Computed values

formula, symmetry, system, theory, remark, total-energy difference E − E(ordered P63mc) [meV/atom]
Ga2TeSe, P-3m1, P-3m1 order with 0% unlike pairs, r2SCAN0, doubtful: it includes the strain energy of another functional's geometry, 0.506